Simulation summary

half-Heusler YPdSb was studied in r2SCAN meta-GGA, where its relative energy of the ZrBeSi-type structure equals 112 meV per atom.